Computed values

Calculations on ZnAlCrS4 (Imma) with r²SCAN+rVV10 (remark: doubtful: it includes the strain energy of another functional's geometry) yield an energy of mixing from ZnCr2S4 and ZnAl2S4 in the I41/amd structure of -3.266 meV/atom.

With r²SCAN+rVV10, we obtain for Zn2AlCr3S8 (R-3m) (remark: doubtful: it includes the strain energy of another functional's geometry) an energy of mixing from ZnCr2S4 and ZnAl2S4 in the I41/amd structure of -2.578 meV/atom.